Computed values

At the r2SCAN meta-GGA level, Ta solute at the (112̄2)[11̄00] STGB in hcp Ru (solute coverage 1.06 atoms/nm²) (remark: this method missed its lab check) shows a minimum segregation energy over all sites, relative to the most stable bulk Ru site (negative if bound) of -0.34 eV.